At the r2SCAN level, a Zn atom (bonded to 4 O; 3.19 Å from the defect) at interstitial H (charge -1; as H on metal; nearest metals In at 1.8 Å, In at 2.8 Å, Ga at 3.0 Å, Zn at 3.2 Å and In at 3.3 Å) in amorphous InGaZnO4 of low density (5.24 g/cm³) (remark: such values missed their lab check; a learned potential made the glass; usually not the lowest form at this charge; includes a lasting rearrangement of the glass) shows a ⁶⁷Zn quadrupole coupling constant (C_Q) of 30.6 MHz and a quadrupole asymmetry parameter η of 0.61.